Calculated properties

FeNi (space group Pm-3m) by PBE => density 8.149 g/cm³, mean distance to the nearest neighbour 2.475 Å, lattice constant a 2.858 Å, shortest distance from Ni to another atom 2.475 Å; vs experiment: FeNi (tetrataenite, P4/mmm): density 8.275 g/cm³ (calculated from cell)
Al₆CuIr (space group P-6m2) by MACE-MPA-0 (machine-learned potential) => elastic constant C11 127.2 GPa, elastic constant C12 159.7 GPa, elastic constant C13 55.00 GPa, elastic constant C33 230.6 GPa, elastic constant C44 23.52 GPa
CuGaPt (space group F-43m) by PBE => volume 16.2 Å³/atom
InGa3Al2N6 (space group P-4m2), -1.5% biaxial strain in the (001) plane by revPBE+D3 => calculated band gap 1.44 eV
Fe₃MnPd₂Pt₂ (space group Pmmm), [100] axis strained uniaxially by +2.4% by PBEsol => net magnetic moment 1.64 μB/atom
MgHg4S5 (space group I-4m2), on the lattice of CdHg4S5 by PBEsol => mean distance to the nearest neighbour 2.531 Å, mean distance from the Mg site to its 4 nearest neighbours 2.470 Å
P-gold(I) bromide, [100] axis strained uniaxially by +2% by PBE+D3 => calculated smallest direct gap 1.544 eV
Al₃O₇Ta (space group C222₁) by r²SCAN+rVV10 => calculated smallest direct gap 3.489 eV